DFT results

monoclinic Bi3SbF12 (Pm, no. 6) / r2SCAN / density: 7.12 g/cm³ / cohesive energy: 3.81 eV/atom
triclinic Fe5Ti3O12 (P1, no. 1) / r²SCAN+U / density: 4.87 g/cm³ / energy above competing phases: 17 meV/atom
jarosite-type NaV3(SO4)2(OH)6 / r²SCAN+U / density: 3.03 g/cm³ / energy above competing phases: -22 meV/atom
trigonal PbSnAs2 (P3m1, no. 156) / r2SCAN / density: 6.57 g/cm³ / energy above competing phases: 82 meV/atom / cohesive energy: 2.95 eV/atom / states at Fermi level: 0.12 per eV per atom
triclinic S2O3F2 (P1, no. 1) / r²SCAN+D4 / density: 2.37 g/cm³ / energy above competing phases: 204 meV/atom
orthorhombic lead hafnium oxide (PbHfO3) (Pnma, no. 62) / r²SCAN+rVV10 / density: 9.77 g/cm³ / energy above competing phases: 53 meV/atom / cohesive energy: 6.44 eV/atom
monoclinic Bi4Ge5Te11 (Cm, no. 8) / r²SCAN+D4 / density: 6.83 g/cm³
Ca2Ni3F12 (R3) / r²SCAN+U / density: 3.70 g/cm³ / energy above competing phases: 55 meV/atom